Calculated properties

Na2MgC2O6 (space group R-3) was studied in r²SCAN, where its formation enthalpy equals -2.1 eV per atom.

Within rev-vdW-DF2, LiMgPdSn (space group P-42m) is found to have an electronic density of states near the Fermi level (within about 0.4 eV) of 0.279 states/eV per atom.

C4H6N2Te3 (space group No. 14) was studied in mBEEF (remark: doubtful: it includes the strain energy of another functional's geometry), where its formation enthalpy equals 0.2 eV per atom.

Within HSE, CdInAlSe4 (space group No. 82) is found to have a computed smallest valence-to-conduction band gap at the same k-point of 2.375 eV.